Calculated properties

[transition-state theory on optB88-vdW//r2SCAN+rVV10] methyl-functionalized amorphous SiO2 (model of SiOCH) with 2.8 Si-CH3/nm² and 1.4 OH/nm², MoO2Cl2 adsorbed on a full inhibitor layer of acetic acid (bound by AcOH + OH* → C2H3O2* + H2O; 0.7 per nm²), 1.45 nm² surface unit cell, gas-phase pressure of 10 Pa (remark: not checked against measurements; one patch of a glass that a learned potential made; the slab may have a lower form; with estimated vibrations): log10 of the equilibrium fractional coverage by the intact molecule, ignoring reactions (400 °C) = -8.7